Formula & Case & Method & Remark & Result \\
\hline
N on O's site in amorphous InGaZnO4 (cooled at 270 K/ps) & at an O site originally bonded to Ga at 1.89 Å, Zn at 2.04 Å, Zn at 2.04 Å, Zn at 2.10 Å, Fermi level at the conduction band minimum, against ½N2 and ½O2 & DFT (r2SCAN) & a learned potential made the glass; not checked against measurements, and a related check on crystals missed; one site in one model; may include the glass's own relaxation & formation energy at charge +1 5.16 eV; formation energy at charge -1 4.29 eV \\
CHOH(ads) on Mo(321) & - & r2SCAN+rVV10//rev-vdW-DF2 & the same calculation in rev-vdW-DF2 missed its lab check & formation energy E$_{f}$ with respect to gaseous CH$_{4}$, H$_{2}$O and H$_{2}$ 1.03 eV \\
cyclic C(CH$_{2}$CH$_{3}$)CH$_{2}$CH$_{2}$CH$_{2}$CHCH adsorbed on the Ru(10$\bar{1}$5) surface & - & optB88-vdW//rev-vdW-DF2 & the same calculation in rev-vdW-DF2 missed its lab check & E$_{form}$ using CH$_{4}$ gas and H$_{2}$ gas as references 4.20 eV \\
O_i near the a-HfO$_{2}$/a-In$_{3}$GaZn$_{2}$O$_{8}$ interface & 1.0 Å into the amorphous HfO2 from interface 1, bonded to 1 In + 2 O at charge +2, bonded to 1 Hf + 1 In + 1 Zn at charge -2, Fermi level at the VBM of amorphous In3GaZn2O8, against O2 molecules & hybrid DFT (HSE06) & one site in one model; not checked against measurements & formation energy of the defect with charge q = +2 0.07 eV; formation energy of the defect with charge q = +1 -0.40 eV; formation energy of the defect with charge q = 0 0.71 eV; formation energy of the defect with charge q = -1 2.69 eV; formation energy of the defect with charge q = -2 3.90 eV \\
CH(SiI)CHCHCHCH ring adsorbed on the silicon-terminated (10$\bar{1}$1) face of hexagonal MoSi$_{2}$ & - & optB88-vdW//rev-vdW-DF2 & the same calculation in rev-vdW-DF2 missed its lab check & E$_{f}$ (vs. HI(g), SiH$_{4}$(g), CH$_{4}$(g), H$_{2}$(g)) 3.20 eV \\
a-In-Ga-O (In:Ga = 2:1) containing an F_i defect & site occupied as fluoride at defect charge -1, F lying 2.11 Å from one Ga and 2.16 and 2.22 Å from two In cations, electron chemical potential at the CBM, ½F$_{2}$ reference state & HSE06 (relaxed in HSE06) & a learned potential made the glass; not checked against measurements; one site in one model & formation energy at charge -1 -2.58 eV \\
IrF$_{2}$(ads) on Ir(111) & - & RPBE//rev-vdW-DF2 & the same calculation in rev-vdW-DF2 missed its lab check & formation energy (reference species: Ir(s), HF(g), H$_{2}$(g)) 1.45 eV \\
cyclo[CH2CH2CH2CHCHCH] adsorbed on Si-terminated C49-TiSi2(021) (axes a < c < b) & - & RPBE//rev-vdW-DF2 & the same calculation in rev-vdW-DF2 missed its lab check; the surface itself rearranges & E$_{form}$ using CH$_{4}$ gas and H$_{2}$ gas as references 6.88 eV \\
interstitial H in amorphous Ga2O3 & mean over sites, Fermi level at the conduction band minimum, against ½H2 & HSE06 (relaxed in HSE06) & a learned potential made the glass; not checked against measurements & formation energy at charge +1 0.22 eV; formation energy at charge -1 0.26 eV; E$_{form}$ at charge -1 (only hydride sites included at charge -1) 0.51 eV \\
cyclo[C(CH$_{2}$CH$_{3}$)(SiH$_{2}$)CHCHCHCH] on the Ni termination of δ-Ni$_{2}$Si(100) (cell axes b < a < c) & - & r2SCAN+rVV10//rev-vdW-DF2 & the same calculation in rev-vdW-DF2 missed its lab check & formation energy E$_{f}$ with respect to gaseous CH$_{4}$, SiH$_{4}$ and H$_{2}$ 4.79 eV \\
RhO(MeCp) adsorbed on Rh(111) & - & RPBE//rev-vdW-DF2 & the same calculation in rev-vdW-DF2 missed its lab check & reaction energy to form it from solid rhodium and gaseous CH$_{4}$, H$_{2}$O and H$_{2}$ 7.83 eV \\
SiOC(CH3)(CHC(CH3)(O)) adsorbed on Si-terminated CoSi2(111) & - & RPBE//rev-vdW-DF2 & the same calculation in rev-vdW-DF2 missed its lab check & E$_{f}$ (vs. CH$_{4}$(g), H$_{2}$O(g), SiH$_{4}$(g), H$_{2}$(g)) 5.70 eV \\
Al(N(CH$_{3}$)$_{3}$) on the Al/Ni-terminated NiAl(110) surface & - & r2SCAN+rVV10//rev-vdW-DF2 & the same calculation in rev-vdW-DF2 missed its lab check & reaction energy to form it from solid aluminum and gaseous CH$_{4}$, NH$_{3}$ and H$_{2}$ 1.52 eV \\
nitrogen vacancy near the Si$_{4}$O$_{5}$N$_{2}$/Si(001) interface & 1.9 Å from interface 2 on the amorphous Si$_{4}$O$_{5}$N$_{2}$ side, bonded to 3 Si atoms, E$_{F}$ at the valence-band top of Si, relative to molecular N$_{2}$ & hybrid DFT (HSE06) & one site in one model; the defect moves or rebonds away from this site; not checked against measurements & formation energy of the defect with charge q = +1 2.90 eV \\
interstitial N$_{2}$ molecule in amorphous In-Ga-Zn oxide (In:Ga:Zn = 1:4:1) & next to a void, where at charge 0 it settles as molecular N$_{2}$, both N atoms lacking metal bonds, Fermi level at the bottom of the conduction band, N$_{2}$ gas as the reference state & HSE06 (relaxed in HSE06) & a learned potential made the glass; not checked against measurements; without dispersion; one site in one model & formation energy at charge 0 1.56 eV \\
interstitial N$_{2}$ in amorphous In-Zn-O (In:Zn = 1:1) & next to a void, where at charge 0 it settles as molecular N$_{2}$, both N atoms lacking metal bonds, Fermi level at the bottom of the conduction band, N$_{2}$ gas as the reference state & DFT (r2SCAN) & a learned potential made the glass; not checked against measurements; without dispersion; one site in one model & formation energy at charge 0 0.77 eV \\
H interstitial near the interface between HfO$_{2}$/SiO$_{2}$ and Si$_{0.75}$Ge$_{0.25}$(001) strained to Si & 1.6 Å into the amorphous SiO2 from interface 1, the upper (001) face of Si0.75Ge0.25 against SiO2, bonded to 1 O at charge +1, bonded to 1 Si at charge -1, Fermi level at the VBM of Si0.75Ge0.25, against H2 molecules & hybrid DFT (HSE06) & one site in one model; not checked against measurements & formation energy of the defect with charge q = -1 1.04 eV \\
O_i in a-In-Ga-Zn-O (In:Ga:Zn = 1:1:2) & at a site where it rests at charge 0 as a peroxide ion, with O bonded to In at 2.17 Å, Zn at 2.25 Å, In at 2.31 Å, and O bonded to Zn at 1.95 Å, In at 2.12 Å, Fermi level at the conduction band minimum, against ½O2 & HSE06 (relaxed in HSE06) & a learned potential made the glass; not checked against measurements, and a related check on crystals missed; one site in one model & formation energy at charge 0 1.05 eV; formation energy at charge -2 -1.39 eV \\
F_O defect in a-In-Ga-Zn-O with a cation ratio of In:Ga:Zn = 10:1:1 & O site, originally CN = 3 with r(O–In) = 2.01, 2.12, 2.14 Å, E$_{C}$ − E$_{F}$ = 0, w.r.t. ½F$_{2}$ and ½O$_{2}$ & DFT (r2SCAN) & a learned potential made the glass; not checked against measurements; one site in one model; in a larger cell the conduction band may take its electrons & formation energy at charge -1 0.34 eV \\
Rh(PF3)4 adsorbed on Al/Rh-terminated RhAl(110) & - & r2SCAN+rVV10//rev-vdW-DF2 & the same calculation in rev-vdW-DF2 missed its lab check & reaction energy to form it from solid rhodium and gaseous HF, PH$_{3}$ and H$_{2}$ -10.23 eV \\
CHCHCHCHCO(ads) on Co(0001) & - & r2SCAN+rVV10//rev-vdW-DF2 & the same calculation in rev-vdW-DF2 missed its lab check & formation energy E$_{f}$ with respect to gaseous CH$_{4}$, H$_{2}$O and H$_{2}$ 6.09 eV \\
Al(CH3)2Cp adsorbed on Al/Sc-terminated Al3Sc(111) & - & r2SCAN+rVV10//rev-vdW-DF2 & the same calculation in rev-vdW-DF2 missed its lab check & formation energy (against Al(CH3)2Cp(g)) -1.42 eV; formation energy (reference species: Al(s), CH$_{4}$(g), H$_{2}$(g)) 6.46 eV \\
H/NiSi(111) (Ni/Si termination, Si precoverage 13.0 nm⁻²) & supercell area of 1.54 nm² & optB88-vdW//rev-vdW-DF2 & the same calculation in rev-vdW-DF2 missed its lab check on clean surfaces; the search may have missed a lower arrangement of the layer & ΔE$_{f}$ (vs. H$_{2}$(g)) -0.59 eV \\